Calculated properties

TASK run on substitutional Ga on an As site near the Al2O3/GaAs(001) interface with As-terminated GaAs, 9.4 Å into the GaAs from interface 2, the lower As-terminated (001) face of GaAs against Al2O3, at a site bonded to 4 Ga (remark: one site in one model; one charge is only metastable; not converged with the cell's size; the same calculation in HSE06 missed its lab check) finished: (+2/+1) charge transition level above the VBM of GaAs = -0.44 eV, (+1/0) charge transition level above the VBM of GaAs = -0.14 eV